WC predicts that SnSiC2 [P6_3mc] ([0001] axis strained uniaxially by -1%) has a computed Eg of 1.18 eV.
DFT (r2SCAN) predicts that InGaPAs [R3m] (at the lattice parameters of InAlPAs) has a computed Eg of 0.76 eV.
HSEsol gives LiF2 [Cmce] a computed Eg of 0.00 eV.
GW (G0W0 from PBEsol) gives orthorhombic SiSe2 [Ibam] a computed Eg of 2.78 eV. In the lab, SiSe2 (phase not stated) shows a band gap of 2.4 eV.
HSE06@PBE gives an isolated sheet of CaPb3I8 (under an in-plane biaxial strain of +1.5%) a computed Eg of 3.37 eV.
DFT (PBE) predicts that Ga6AlP2As5 [Cm] ([100] axis strained by +1%, remaining dimensions unchanged) has a computed Eg of 0.61 eV.
revPBE gives an isolated sheet of FeBi2Se4 (under an in-plane biaxial strain of +1.5%) a computed Eg of 0.00 eV.
DFT (PBEsol) gives TaWTiN3 [P-62m] a computed Eg of 0.00 eV.